DFT results

Calculations on trigonal ordered Ba₀.₅Sr₀.₅ZnSi in P3̄m1 with r2SCAN yield a ΔHf of -0.49 eV/atom.
With r2SCAN, we obtain for orthorhombic Sc₃Ni₂Ga₇ in Cmmm a ΔHf of -0.58 eV/atom.